Computed values

Within PET-OMat-S (machine-learned potential), the (110) surface of SrAg2Al2 in P4/nmm (6.6 Å film) is found to have a γ_surf of 0.71 J m-2.